Computed values

Cd3ZnTe4 in P3m1, no. 156
functional: HISS
mean electron mass: 0.12 electron masses

PbTiF6 in Fm-3m
functional: r2SCAN
remark: doubtful
mean electron mass: 4.97 electron masses

Mg3Y2O6 in R3m, no. 160
functional: r²SCAN+D3(BJ)-ATM
remark: doubtful
mean electron mass: 0.69 electron masses

Ga5PAs4 in I-4m2, no. 119
functional: rev-vdW-DF2
remark: doubtful: the gap is so narrow that the bands may be inverted
mean electron mass: 0.02 electron masses